DFT results

La2InGa2 (space group Cmmm) by r2SCAN -> formation energy from the elements -0.73 eV per atom